Simulation summary

Task: estimate the r²SCAN-D4/SMD//B3LYP-D4 result for the aqueous cleavage of the Si-C bond of SiF3-CH3 (a cluster model of a low-k organosilicate) by acid hydrolysis with H3O⁺ (6 further explicit waters, etchant at 1 mol/L, associative path) (remark: this method missed its lab check; probably too high, as the hydronium must stay beside the bond).
Answer: Gibbs energy of the reactant complex relative to the separated reactants (25 °C) 27.0 kJ/mol, Gibbs energy of the first transition state relative to the separated reactants (Si-O forms and H transfer, 25 °C) 48.5 kJ/mol, Gibbs energy of the intermediate relative to the separated reactants (adduct, 25 °C) 45.1 kJ/mol, Gibbs energy of the second transition state relative to the separated reactants (Si-C breaks and H transfer, 25 °C) 138.2 kJ/mol and Gibbs energy of the product complex relative to the separated reactants (25 °C) -61.9 kJ/mol

Task: estimate the PBEsol + transition-state theory with r²SCAN vibrations result for Al_Ru-V_Ru pair in RuAl in Pm3̄m (remark: the same calculation in r2SCAN missed its lab check on diffusion in compounds; uses lower magnetic states in which it wasn't relaxed).
Answer: log10 of the defect's own diffusion coefficient in cm²/s at 300 °C -24.1

Task: estimate the optB88-vdW//r²SCAN+rVV10 result for the reaction [C4H9S]* + AlMe3 → Me* + [C4H9S]AlMe2* (AlMe3 = trimethylaluminium) at a full inhibitor layer of butanethiol (bound by BuSH → C4H9S* + ½ H2; 5.7 per nm²), less one molecule per cell, on clean ruthenium (0001) surface (1.57 nm² periodic slab model) (remark: not checked against measurements; the top may be a constrained point on the way into the layer).
Answer: transition-state energy (relative to the separated reactants) -0.28 eV

Task: estimate the HSE06 hybrid DFT result for N on O's site in amorphous In-Ga-Zn oxide (In:Ga:Zn = 5:1:6) (at an O site originally bonded to Zn at 1.99 Å, In at 2.05 Å, Zn at 2.12 Å, In at 2.31 Å) (remark: a learned potential made the glass; not checked against measurements, and a related check on crystals missed; a single hole may be bound too weakly; one site in one model).
Answer: transition level below conduction band (+1/0) 1.20 eV, transition level below conduction band (0/-1) -0.04 eV, transition level above valence band (+1/0) 1.02 eV and transition level above valence band (0/-1) 2.26 eV